First-principles data

gaseous ZnH(SiMe3), name: hydrido(trimethylsilyl)zinc by PBE0-D3(BJ)//ωB97X-D3(BJ) (remark: not checked against measurements; the ion is at best metastable) → EA (adiabatic) -0.09 eV, vertical detachment energy of the anion 0.40 eV
Si0.5Ge0.5(100)(2×1) with one H at each end of every dimer, after taking up 0.8 × 10¹⁴ HF/cm², recoil ejection of H from the surface, 1.22 nm² slab at 0 K, outermost H launched along the outward normal, 1 bond to substrate Ge by r2SCAN → H–Ge bond length to the surface before the recoil 1.54 Å, initial Bader charge of the H recoil atom -0.26 e
Pca2₁ Hf0.5Zr0.5O2 with 6.25% Sc on cation sites, compensated by vacancies on 1.56% of O sites, polar-phase (001) in-plane lattice, ε∥ = +2%, this phase in its lowest-energy epitaxial orientation, single quasirandom Hf15Zr15Sc2O63 supercell by LDA (remark: not checked against measurements) → pseudocubic short-axis length 4.932 Å, middle pseudocubic lattice parameter 5.096 Å, longest pseudocubic lattice parameter 5.291 Å
CHCHC(CHC)CHC/Co(0001) adsorption system by rev-vdW-DF2 → d(C_ads–Co_surf), shortest 1.83 Å, longest C-C bond length in the adsorbate 1.47 Å
Ru/o-Hf0.5Zr0.5O2/Ru stack in short circuit ((111)-oriented Pca2_1 film, (0001)-oriented metal), 6 cation planes thick, ordered alloy, hcp Ru strained to fit the film, abrupt single-domain model, polarization counted from cubic fluorite, with Al in place of all the outermost cations and 1/2 O removed for each outermost cation at its top interface by RPBE on r2SCAN+rVV10 geometries (remark: not checked against measurements) → average electron barrier of the two contacts, poled up minus poled down -0.13 eV, energy asymmetry between the polar states, E(Pup) − E(P_down) 0.09 J/m²
interstitial H2O (molecular or as 2 OH) in a-In-Ga-Zn-O with In:Ga:Zn = 2:1:2, mean over near-void sites by r2SCAN (remark: a learned potential made the glass; not checked against measurements, and a related check on crystals missed) → energy difference ΔE (two hydroxyls minus intact molecule) -0.22 eV
(3 1 1)-oriented magnesium oxide surface (Fm-3m, no. 225), 16.4 Å slab, with a stepped cut in a cell of 5.14 × 5.93 Å at 107°, for the Mg atom 1.06 Å below the outermost atom by r2SCAN (remark: may depend on the slab's thickness) → Bader effective charge Q 1.67 e, minimum Mg-O distance 1.962 Å
the gas-phase reaction PH2(OtBu) → PH + tBuOH by ωB97M(2)//PBE0-D3(BJ) (remark: not checked against measurements) → reaction enthalpy change, ΔH_rxn (298 K) 213.6 kJ/mol
Br-substituted bixbyite In2O3(111) (initially bare, 6.8 O nm⁻² replaced, 2 Br for each), reaction O(surface) + 2 HBr(g) → 2 Br(surface) + H2O(g), surface unit cell of 1.78 nm² by rev-vdW-DF2//r2SCAN+rVV10 (remark: not checked against measurements; a rebuilt layer, which a real surface needn't reach) → avg. reaction energy, zero to current coverage -1.69 eV, coverage-averaged reaction energy, 5.1 nm⁻² → this coverage -1.01 eV
the reaction HCHO* → HCO* + H* on Ir(111) precovered with 3.9 CH per nm², 1.03 nm² cell by rev-vdW-DF2 (remark: this method missed its lab check on clean surfaces' barriers; the saddle is mainly another motion than the bond's breaking) → ETS − EIS, with the adsorbed reactant as initial state 0.13 eV, ETS − E(separately adsorbed products) 0.70 eV
amorphous InGaZnO4 (cooled at 270 K/ps), O atom (bonded to 1 In and 2 Ga at 1.84 to 2.09 Å), defect-free, quenched sample 5 by r2SCAN (remark: such values missed their lab check; a learned potential made the glass) → ¹⁷O C_Q 5.45 MHz, EFG asymmetry parameter η 0.28
amorphous In-Ga mixed oxide with a molar In-to-Ga ratio of 1:2, O atom (neighbours Ga at 1.82 Å (which has 4 O), In at 2.11 Å (6 O), In at 2.14 Å (6 O); 3.88 Å from the defect) at an O vacancy (charge 0; the missing O was bonded to 1 In and 2 Ga; nearest metals Ga at 1.6 Å, Ga at 1.8 Å, In at 2.2 Å, Ga at 3.2 Å and Ga at 3.5 Å) by HSE06 ΔSCF on r2SCAN geometries (remark: not checked against measurements; a learned potential made the glass) → O 1s binding energy relative to the average for oxygen in the defect-free film -0.23 eV
Si(100)-(2×1), with one H on each dimer atom, F atom (in C4F5; bonded to C; F-C 1.31 Å; one of 4 alike) of reacted hexafluorobutadiene (split into C4F5 (on Si) and F (on Si)), coverage 0.85 per nm² by r2SCAN ΔSCF on r2SCAN+rVV10 geometries (remark: not checked against measurements; other products may be lower) → F 1s binding energy shift vs. C-bonded F in gaseous C4F6 (F–C bond length 1.31 Å) -1.91 eV, initial-state part of the F 1s shift (relative to F bonded to C in gaseous C4F6, 1.31 Å from its heavy neighbour) -0.60 eV, final-state (screening) part of the F 1s shift (relative to F bonded to C in gaseous C4F6, 1.31 Å from its heavy neighbour) -1.31 eV
pristine Ru(0001) against a methylated amorphous SiO2 model of SiOCH bearing 2.8 Si-CH3 and 1.4 OH groups per nm², initial uptake of bis(ethylcyclopentadienyl)ruthenium after the inhibitor pentanenitrile (100 Pa; a full layer wherever it stays), partial pressure of the precursor: 10 Pa by transition-state theory on optB88-vdW//r2SCAN+rVV10 (no better than guessing on published processes) (remark: r2SCAN+rVV10 missed its lab check on sticking probabilities; first steps on ideal surfaces, not a film's selectivity; one patch of a glass that a learned potential made; the slab may have a lower form; this approach missed its lab check on selectivity; uptake on Ru(0001) is rough; uptake on SiOCH may be too high) → lg of the substrate-to-substrate uptake rate ratio, Ru(0001) divided by SiOCH, T = 350 °C 12.4
O-deficient orthorhombic Pca2_1 HfO2 with uncompensated vacancies on 1.56% of the O sites, (111) film at +2% biaxial strain, Hf32O63 cell, uniform polarization reversal with the polar and spacer layers swapping roles by LDA (remark: the same calculation in r2SCAN+rVV10 missed its lab check; another path to the same state is lower; real films switch at far lower fields) → homogeneous-switching coercive field from the path's steepest slope, forward 19.8 MV/cm, Ec (intrinsic, max. path slope, backward) 18.1 MV/cm
gas-phase reaction WOBr4 + SiH4 → W(O)HBr3 + SiH3Br by r2SCAN-D4//PBE0-D3(BJ) (remark: not checked against measurements) → reaction enthalpy change, ΔH_rxn (298 K) -6.3 kJ/mol
amorphous In-Ga mixed oxide with a molar In-to-Ga ratio of 3:1, O atom (bonded to 4 In at 2.16 to 2.27 Å), non-defective cell, melt-quench realization 1 by LAK on r2SCAN geometries (remark: such values missed their lab check; a learned potential made the glass; the sign means little, as η is near 1) → ¹⁷O C_Q 1.13 MHz
one adsorbed N atom on the bare (10-10) surface of AlN by rev-vdW-DF2 (remark: not checked against measurements) → adatom binding energy relative to the free atom (negative = bound) -2.802 eV
OH-terminated amorphous SiO2 (4.1 OH nm⁻²), reaction O-H* + Ru(EtCp)(dmpd) → O-Ru(EtCp)* + Hdmpd (Ru(EtCp)(dmpd) = (2,4-dimethylpentadienyl)(ethylcyclopentadienyl)ruthenium) at a full inhibitor layer of acetic acid (bound by AcOH + OH* → C2H3O2* + H2O; 3.4 per nm²), less one molecule per cell,, 1.45 nm² surface unit cell by optB88-vdW//r2SCAN+rVV10 (remark: not checked against measurements; one patch of a glass that a learned potential made; the slab has a lower form) → transition-state level, with the zero of energy at the separated reactants 0.29 eV, activation barrier from the adsorbed state 1.35 eV, ΔETS = ETS(with inhibitor) − ETS(without inhibitor), best site on each surface 1.12 eV, reaction energy with the products still adsorbed, referenced to the separated reactants -0.77 eV, energy of the separated products relative to the separated reactants 0.74 eV
amorphous Ga2O3, Ga atom (neighbours O at 1.81, 1.85, 1.85 and 1.87 Å; nearest metal Ga at 2.90 Å; 4.75 Å from the defect) at an O vacancy holding one H (charge 0; as H on metal; the missing O was bonded to 3 Ga; nearest metals Ga at 1.7 Å, Ga at 1.8 Å, Ga at 2.1 Å, Ga at 3.4 Å and Ga at 3.4 Å) by HSE06 on r2SCAN geometries (remark: a learned potential made the glass; this form is never the stable one in HSE06) → s-orbital spin population in the atom's PAW sphere 0.002 electrons, p-projected spin density integrated over the atomic PAW sphere 0.003 electrons, atomic d spin population ρd within the PAW radius 0.000 electrons
WO2Cl2 + SiH3N(CH3)2 → WO2(N(CH3)2)Cl + SiH3Cl metathesis in the gas phase by CCSD(T)//ωB97X-D3(BJ) (remark: not checked against measurements) → enthalpy change from reactants to products at 298 K -36.7 kJ/mol
tetragonal P42/nmc ZrO2 with Sc and Nb substituting 3.12% and 3.12% of the cations, respectively, zero pressure, one Zr30ScNbO64 SQS by r2SCAN+rVV10 (remark: not checked against measurements) → K_VRH 193 GPa, Hill average of the shear modulus, μH 73 GPa
bare Ru(0001), reaction Hf(OtBu)4 → Hf(OtBu)3* + OtBu* (Hf(OtBu)4 = tetrakis(tert-butoxo)hafnium) at a full inhibitor layer of acetylacetone (enol) (bound by Hacac → C5H7O2* + ½ H2; 2.5 per nm²), less one molecule per cell,, 1.57 nm² cell, gas at 10 Pa by transition-state theory on optB88-vdW//r2SCAN+rVV10 (remark: not checked against measurements; from a constrained structure, not a true saddle; the product can fall back, so it assumes a further step that takes 1 s; with estimated vibrations) → common logarithm of the net per-site reaction rate in s⁻¹ at 150 °C, competition from other reactions ignored -9.2, common logarithm of the net per-site reaction rate in s⁻¹ at 250 °C, competition from other reactions ignored -10.5, common logarithm of the net per-site reaction rate in s⁻¹ at 350 °C, competition from other reactions ignored -11.7
the gas-phase dissociative ionization e⁻ + SnOF2 → SnOF⁺ + F + 2 e⁻ by ωB97M-V//ωB97X-D3(BJ) (remark: not checked against measurements; a ground state's spin is unsure) → thermodynamic energy threshold E_thr at 0 K 13.81 eV
the gas-phase dissociative ionization e⁻ + Si(NH2)(OMe) → Si(NH2) + OCH3⁺ (rearranged) + 2 e⁻ by PBE0-D3(BJ)//ωB97X-D3(BJ) (remark: not checked against measurements) → thermodynamic energy threshold E_thr at 0 K 11.72 eV
gas-phase dissociation GaCl3(PH3)⁻ (in loosely held pieces) → GaCl2(PH3)⁻ (as loosely held pieces) + Cl by ωB97M-V//ωB97X-D3(BJ) (remark: not checked against measurements) → dissociation energy D_0 2.95 eV
gas-phase reaction [Sc(OH)3]2 → 2 Sc(OH)3 by ωB97M(2)//PBE0-D3(BJ) (remark: not checked against measurements) → enthalpy of dissociation at 298 K 273.7 kJ/mol
gaseous CuCp(PF3), name: (cyclopentadienyl)(trifluorophosphine)copper by binary-encounter-Bethe (BEB) theory on Hartree-Fock orbitals with an ωB97M-V threshold (remark: not checked against measurements; Hartree-Fock's electronic state may differ from DFT's) → total ionisation cross section σ_ion for 70 eV electrons 16.8 Å², total ionisation cross section σ_ion for 100 eV electrons 17.3 Å², total ionisation cross section σ_ion for 200 eV electrons 15.2 Å², total ionisation cross section σ_ion for 500 eV electrons 9.90 Å², total ionisation cross section σ_ion for 1000 eV electrons 6.29 Å²
bare W(110), (cyclopentadienyl)tris(dimethylamido)hafnium adsorbed on a full inhibitor layer of HCOOH (bound by HCOOH → CHO2* + ½ H2; 7.4 per nm²), less one molecule per cell,, 1.48 nm² cell by r2SCAN+rVV10 (remark: not checked against measurements) → adsorption energy for molecular (undissociated) adsorption, negative if favourable -1.04 eV
4H-SiC(11-20):H, reaction SiH2(g) + H* → SiH3* (insertion in a surface bond) at a surface Si atom, surface cell area 1.07 nm² by ωB97M-V//r2SCAN+rVV10 with a CCSD(T) cluster correction (remark: not checked against measurements) → activation energy from the adsorbed state 0.14 eV, reverse barrier height Eb,rev 1.75 eV
6-atom Co cluster on bare β-Mo2N(001), non-reacted adsorption configuration by PBEsol (remark: the same calculation in r2SCAN+rVV10 missed its lab check; the program warned about an electronic state; the flat form isn't level) → energy of the heaped or upright form less the flat-lying form 0.61 eV
first transition state (TS1) for breaking the Si-N bond of the Si3N4 model cluster Si(OH)2F-NHSiH3 with H3PO4 in water, 3 further explicit waters, etchant at 1 mol/L, associative path; at this point: Si-O forms by ωB97M-V/SMD//B3LYP-D4 → WBI of the Si–N bond to the leaving group 0.79, IAO net charge q(Si) of the central atom 1.91 e, partial charge on the leaving nitrogen from intrinsic atomic orbital analysis -1.20 e, Wiberg bond index of the forming Si–O bond 0.20